{"compound": "ORbSe2U", "space_group": "P21/m, no. 11", "method": "r²SCAN+rVV10", "electron mass (along b) [m_e]": 8.1}
{"compound": "Cu2BeSiSe4", "space_group": "I-42m", "method": "DFT (r2SCAN)", "electron mass (in the ab plane) [m_e]": 0.31, "electron mass (along c) [m_e]": 0.63}
{"compound": "P3Tc", "space_group": "Pnma, no. 62", "method": "DFT (r2SCAN)", "electron mass (along a) [m_e]": 0.92, "electron mass (along c) [m_e]": 1.0, "electron mass (along b) [m_e]": 1.2}
{"compound": "Ag3ClS", "space_group": "P21, no. 4", "method": "DFT (r2SCAN)", "electron mass (along b) [m_e]": 0.22, "electron mass (at 9° from the normal to the ab plane) [m_e]": 0.24, "electron mass (at 9° from a) [m_e]": 0.47}
{"compound": "K3Pb2US6", "space_group": "C2/m", "method": "r²SCAN+rVV10", "electron mass (at 19° from the normal to the ab plane) [m_e]": 3.1, "electron mass (at 19° from a) [m_e]": 7.8, "electron mass (along b) [m_e]": 9.6}
{"compound": "AgBr6HgK", "space_group": "P1, no. 1", "method": "r²SCAN+rVV10", "electron mass (at 19° from [11−1]) [m_e]": 0.76, "electron mass (at 20° from b) [m_e]": 3.0, "electron mass (at 28° from [101]) [m_e]": 7.8}
{"compound": "Br6InSmSr", "space_group": "P-31c, no. 163", "method": "r²SCAN+rVV10", "electron mass (in the ab plane) [m_e]": 1.6, "electron mass (along c) [m_e]": 1.1}
{"compound": "AlCs2LiP2", "space_group": "Ibam, no. 72", "method": "r²SCAN+rVV10", "electron mass (along a) [m_e]": 0.51, "electron mass (along c) [m_e]": 0.52, "electron mass (along b) [m_e]": 3.4}